Computed values

HSE run on monoclinic HfO2, molybdenum at the hafnium position, charge -3, spin 1/2, about C1 symmetry, nucleus: Hf with 7 O at 1.99 to 2.41 Å and 1 Mo at 2.74 Å, 2.74 Å from the atom with the most spin (remark: hardly checked against measurements for such a metal; this charge is never the stable one; the isotropic part lacks core polarization) finished: hafnium-177 hyperfine interaction tensor eigenvalue closest to zero = -19.1 MHz, intermediate-magnitude principal value of the ¹⁷⁷Hf hyperfine tensor = -19.8 MHz, principal component of A(¹⁷⁷Hf) with the largest absolute value = -21.8 MHz